First-principles data

compound & symmetry & method & Au–As nearest-neighbor distance [Å] & Au–P nearest-neighbor distance [Å] & Sr–P nearest-neighbor distance [Å] \\
\hline
Sr2Au2AsP & P-6m2 & r²SCAN & 2.55 & 2.55 & 3.30 \\